DFT results

Q: What does r²SCAN give for Zr3Ru2Zn [P4/mmm]?
A: The shear modulus is 74.8 GPa, the Young modulus is 194 GPa, the Poisson's ratio σ is 0.30, the mass per unit volume is 8.48 g/cm³, the modulus of hydrostatic compression is 159 GPa and the universal elastic anisotropy (A_U) is 0.11.

Task: estimate the r²SCAN result for TaSb2 (tantalum diantimonide) [C2/m, no. 12].
Answer: mean Ta Bader volume 16.3 Å^3 and mean Sb Bader volume 26.0 Å^3

Task: estimate the r²SCAN result for NiAsTe [Pmn21, no. 31].
Answer: volume-specific absorption cross-section σ_abs/V of a small sphere in H₂O (400–700 nm) 12 μm²/μm³ and volume-specific absorption cross-section σ_abs/V of a small sphere in H₂O (700–1350 nm) 5.2 μm²/μm³

Task: estimate the r²SCAN result for Cu2AgIn [Imm2, no. 44] (remark: metallic, and in good metals electrons carry most of the heat).
Answer: bulk modulus divided by modulus of rigidity 4.18, longitudinal wave velocity 3.97 km s⁻¹, shear wave velocity 1.69 km s⁻¹, Debye-averaged speed of sound 1.91 km s⁻¹, Debye temperature 229 K and κ_L,min 0.66 W/(m K)